DFT results

tetragonal TaFe4As2 in P4_2/mnm, No. 136, double counting: fixed, kelvin: 600
functional: PBEsol+DMFT at 600 K with a fixed double counting, paramagnetic
paramagnetic DMFT band gap: 0.0 eV
DMFT quasiparticle mass enhancement m*/m_b: 2.5
DMFT electronic specific heat coefficient per formula unit: 101.2 mJ/(mol K²)
maximum persistent local magnetic moment along one axis in the paramagnetic state (DMFT): 1.1 Bohr magnetons
largest equal-time local moment along one axis in DMFT: 2.04 Bohr magnetons

monoclinic SnBiAsTe in P2_1/m, No. 11
functional: rev-vdW-DF2
volumetric mass density: 7.52 g/cm3
formation energy with respect to competing phases: 29 meV/atom
Fermi-level density of states: 0.05 per eV per atom

orthorhombic Er2AlSi2 in Immm, No. 71
functional: DFT-PBE
remark: 4f moments left out
magnetic moment: 0.00 μB/atom

orthorhombic VCrB in Cmcm, No. 63
functional: DFT-PBE
volumetric mass density: 6.32 g/cm3
formation energy with respect to competing phases: 52 meV/atom
cohesion energy: 5.79 eV/atom
Fermi-level density of states: 0.46 per eV per atom

tetragonal calcium sulfate (CaSO4) in P4_2nm, No. 102, without spin polarization
functional: DFT-r2SCAN
calculated band-gap energy: 5.21 eV

orthorhombic Ir2RuSi in Pnma, No. 62
functional: DFT-r2SCAN
formation energy: -0.30 eV/atom

tetragonal YTh2SiN5 in P4/ncc, No. 130, gap: G0W0, wavelength: 589, thickness: 500
functional: r2SCAN with independent particles and G0W0's gap, where absorption reaches 1 per μm
remark: by direct transitions alone, 0.12 eV above the indirect gap
absorption onset (α = 1 μm⁻¹): 3.11 eV

trigonal TiV2I6 in P-31m, No. 162
functional: r2SCAN+U+rVV10
magnetic moment: 0.00 μB/atom